Simulation summary

(0001)-oriented Ru surface, 10.6 Å thick film by r²SCAN+SOC (remark: doubtful: it includes the strain energy of another functional's geometry) => E_surf 2.82 J m⁻²